| Compound | Space group | Functional | Hole mass in the lightest direction [mₑ] | Hole mass in the heaviest direction [mₑ] | Distance from the holes' edge to the other spin's [eV] | Holes' distance to the next band at their edge [eV] |
|---|---|---|---|---|---|---|
| NiUO4 | Imma | r2SCAN+U+rVV10 | 2.30 | 9.34 | 0.00 | 0.32 |
| wurtzite MgS | P63mc, No. 186 | r2SCAN+rVV10 | 0.57 | 3.27 | 0.00 | 0.12 |